Computed values

DFT-r2SCAN run on La4BiAs2Te in P2/m, neutral As vacancy (site 1 of 2), 32-atom cell finished: density of states within about 0.4 eV of the Fermi level = 0.406 states/eV per atom
DFT-r2SCAN run on ordered Si1.5Sn0.5C in P3m1, O at the C position (O_C) (site 2 of 4), substituted fraction x = 1/12 finished: density of states within about 0.4 eV of the Fermi level = 0.122 states/eV per atom
DFT-HSE06 run on A15 Nb3Al in Pm-3n, Cd substituting for Al, 25% Cd finished: density of states within about 0.4 eV of the Fermi level = 0.949 states/eV per atom
r2SCAN+SOC run on Ti2WAl intermetallic in Fm-3m, neutral W on the Al site (W_Al), 32 atoms/cell (remark: doubtful: the average over energy may be far from the value at the Fermi level itself, and can even change the other way) finished: density of states within about 0.4 eV of the Fermi level = 0.785 states/eV per atom
TM run on CaCu3S3 (calcium copper sulfide) in R-3 finished: density of states within about 0.4 eV of the Fermi level = 0.650 states/eV per atom
r2SCAN+D3(BJ) run on Zr2VS4Te2 in Cm finished: density of states within about 0.4 eV of the Fermi level = 0.357 states/eV per atom, spin polarisation near the Fermi level = 60.25 %, largest spin moment on one atom = 1.511 μB
MS2 run on 1T-NbTe2 in P-3m1 finished: density of states within about 0.4 eV of the Fermi level = 0.582 states/eV per atom
DFT-PBEsol run on V10Si6C in P-31m, neutral C on the Si site (C_Si), 34 atoms/cell finished: density of states within about 0.4 eV of the Fermi level = 0.681 states/eV per atom
DFT-PBEsol run on CuHfP2 in P4/nmm, Co substituting for Cu, 1 in 8 finished: density of states within about 0.4 eV of the Fermi level = 0.305 states/eV per atom
DFT-r2SCAN run on Co2Pd3Ni intermetallic in Cm, Zn at the Ni position (Zn_Ni), substituted fraction x = 1/6 finished: density of states within about 0.4 eV of the Fermi level = 0.838 states/eV per atom, spin polarisation near the Fermi level = -64.92 %, net spin moment of the cell = 33.42 μB, largest spin moment on one atom = 2.177 μB
r2SCAN+rVV10+SOC run on Zr2Pd9Ge in P4/mmm, Nb substituting for Zr, 1 in 4 (remark: doubtful: the average over energy may be far from the value at the Fermi level itself, and can even change the other way) finished: density of states within about 0.4 eV of the Fermi level = 0.334 states/eV per atom
DFT-PBEsol run on Sr6PtBi2 intermetallic in P-62m, neutral vacant Sr site (Va_Sr) (11-fold site), 27 atoms/cell finished: density of states within about 0.4 eV of the Fermi level = 0.637 states/eV per atom
WC run on Sc3Au2Cu intermetallic in P-3m1, Hf at the Sc position (Hf_Sc) (next to 4 Au and 4 Cu), 5.56% Hf substitution finished: density of states within about 0.4 eV of the Fermi level = 0.876 states/eV per atom
r2SCAN+rVV10 run on Cu5Al11 intermetallic in P4mm finished: density of states within about 0.4 eV of the Fermi level = 0.327 states/eV per atom
LDA (VWN) run on ScZrSi (scandium zirconium silicide) in P4/nmm finished: density of states within about 0.4 eV of the Fermi level = 0.829 states/eV per atom
DFT-r2SCAN run on Ba3SbO6 in R-3, Si at the Sb position (Si_Sb), substituted fraction x = 1/4 finished: density of states within about 0.4 eV of the Fermi level = 0.744 states/eV per atom
DFT-HSE06 run on In4GaTe4Se in Imm2 finished: density of states within about 0.4 eV of the Fermi level = 0.382 states/eV per atom
BEEF-vdW run on B2 RuSi, Cd at the Si position (Cd_Si), substituted fraction x = 1/16 finished: density of states within about 0.4 eV of the Fermi level = 0.185 states/eV per atom
DFT-PBEsol run on PdCu4 intermetallic in P42/m, Zn at the Cu position (Zn_Cu) (site 2 of 4), substituted fraction x = 1/32 finished: density of states within about 0.4 eV of the Fermi level = 0.312 states/eV per atom
DFT-PBEsol run on ZnIr2Sn2 in P-3m1 finished: density of states within about 0.4 eV of the Fermi level = 0.421 states/eV per atom
r2SCAN+rVV10 run on CuMn4GaSe8 (copper manganese gallium selenide) in I-4m2, neutral vacant Se site (Va_Se) (next to 1 Ga and 3 Mn), 28 atoms/cell finished: density of states within about 0.4 eV of the Fermi level = 0.350 states/eV per atom, spin polarisation near the Fermi level = 97.69 %, net spin moment of the cell = 32 μB, largest spin moment on one atom = 4.137 μB
DFT-r2SCAN run on TaCo3 intermetallic in I4/mmm finished: density of states within about 0.4 eV of the Fermi level = 0.860 states/eV per atom, spin polarisation near the Fermi level = -65.04 %, largest spin moment on one atom = 1.261 μB
DFT-r2SCAN run on Hf3C2N in P-3m1 finished: density of states within about 0.4 eV of the Fermi level = 0.144 states/eV per atom
DFT (LDA) run on NaPt3O4 in Pm-3n finished: density of states within about 0.4 eV of the Fermi level = 0.270 states/eV per atom
DFT-PBEsol run on CaPdAu intermetallic in C2/m, Cu at the Au position (Cu_Au), substituted fraction x = 1/12 finished: density of states within about 0.4 eV of the Fermi level = 0.357 states/eV per atom
rMS-RPBEl run on YZrMo4 intermetallic in F-43m, neutral vacant Y site (Va_Y), 24 atoms/cell finished: density of states within about 0.4 eV of the Fermi level = 1.047 states/eV per atom
DFT-HSE06 run on Mo3SnS7Te in P3m1 finished: density of states within about 0.4 eV of the Fermi level = 0.056 states/eV per atom
r2SCAN+D3(BJ)-ATM run on SrIr2In2 intermetallic in P4/nmm, neutral In on the Ir site (In_Ir) (4-fold site), 30 atoms/cell finished: density of states within about 0.4 eV of the Fermi level = 0.441 states/eV per atom
rVV10 run on TiCoNiAl5 intermetallic in I4mm finished: density of states within about 0.4 eV of the Fermi level = 0.428 states/eV per atom
r2SCAN+D3(BJ) run on rock-salt TiC, Cd at the Ti position (Cd_Ti), substituted fraction x = 1/16 finished: density of states within about 0.4 eV of the Fermi level = 0.205 states/eV per atom
r2SCAN+D3(BJ)-ATM run on Nb2C (niobium carbide) in P-3m1 finished: density of states within about 0.4 eV of the Fermi level = 0.438 states/eV per atom
DFT-r2SCAN run on Y3GeC in Cmcm finished: density of states within about 0.4 eV of the Fermi level = 0.664 states/eV per atom